Simulation summary

Within vdW-DF3-opt2, the (001) surface plane of V3SiC (Pnma) (thickness t = 22.2 Å) is found to have a calculated E_gap of 0.00 eV.